Within AM05, ordered WSi1.5Ge0.5 in Amm2 (+2.4% uniaxial strain along [100]) is found to have an electronic DOS in a window of about ±0.2 eV centered on the Fermi energy of 0.102 states/eV per atom, a strain energy per atom of 10.82 meV/atom and a σ_uniaxial (tensile > 0) of 10.36 GPa.